{"compound": "Nb2MgO4", "space_group": "Pnnm, #58", "method": "r2SCAN+rVV10", "volume [Å³ per atom]": 11.1}